We ran r2SCAN+rVV10 on HfCl4 adsorbed on a full inhibitor layer of 1,3-diisopropylimidazol-2-ylidene (bound by IiPr + H* → C9H17N2*; 0.7 per nm²) on amorphous SiO2 surface with an OH density of 4.1 nm⁻² (surface cell area 1.45 nm²) (remark: not checked against measurements; includes a rearrangement of the surface; one patch of a glass that a learned potential made; the slab has a lower form) and found that its energy of molecular adsorption, with negative values meaning bound is -2.53 eV.